Compound  Case  Functional  Remark  Intrinsic-atomic-orbital (IAO) charge of O (ground state) [e]
amorphous HfO2 on amorphous Al2O3  O atom (bonded to 2 Hf at 1.93 to 1.96 Å with an angle of 151°; 4.8 Å from the defect's centre; 4.7 Å into the amorphous HfO2 from the interface) at an O vacancy (charge 0; 0.5 Å into the amorphous HfO2 from the interface) in a stack  HSE06  one small model of the interface  -0.73